{"compound": "Sr2Au4In3Bi", "space_group": "P-4m2", "method": "r²SCAN", "unsigned quadrupole coupling constant (QCC) of Bi [MHz]": 265, "highest Bi NQR frequency [MHz]": 44.2}
{"compound": "CrON", "space_group": "#12", "method": "r²SCAN", "Weiss constant θ [K]": -44}